formula	space group	system	functional	result
Ba3Sc4O9	R3	on the lattice of Sr3Sc4O9	PBEsol	mean nearest-neighbour distance 2.155 Å; mean radius of the first coordination shell around the barium site 2.753 Å
Al3Ag2Cu2	I4mm	on the lattice of Co3Ag2Cu2	r²SCAN	mean nearest-neighbour distance 2.550 Å; mean radius of the first coordination shell around the aluminum site 2.626 Å
mercurous sulphate	P2/c	+2.4% biaxial strain in (001), no Poisson relaxation	r²SCAN+D3(BJ)	mean nearest-neighbour distance 1.698 Å; shortest Hg–X distance (X in the first shell) 2.242 Å; distance from mercury to the furthest atom in its first coordination sphere 2.242 Å
gadolinium stannate	Fd-3m	+1.8% shear, axes [110] and [001]	PBEsol	mean nearest-neighbour distance 2.114 Å; shortest O–X distance (X in the first shell) 2.052 Å; distance from oxygen to the furthest atom in its first coordination sphere 2.275 Å
Ca2ZnGe	Fm-3m	on the lattice of Ca2ZnSn	PBEsol	mean nearest-neighbour distance 3.216 Å; ⟨d⟩ from the Ge site to its 8 NNs 3.216 Å
LiPdSr2As2	P-6m2	+1% uniaxial deformation along [010], cell otherwise fixed	r²SCAN	mean nearest-neighbour distance 2.774 Å; shortest As–X distance (X in the first shell) 2.516 Å; distance from arsenic to the furthest atom in its first coordination sphere 2.529 Å
V2SnS5Te	P3m1	fixed SnMo2S5Te cell	r²SCAN+D3(BJ)	mean nearest-neighbour distance 2.474 Å; ⟨d⟩ from the V site to its 6 NNs 2.473 Å
LiNa4I5	R-3m	+2% biaxial strain in (11-20), no Poisson relaxation	HSE06	mean nearest-neighbour distance 3.211 Å; shortest Na–X distance (X in the first shell) 3.258 Å; distance from sodium to the furthest atom in its first coordination sphere 3.287 Å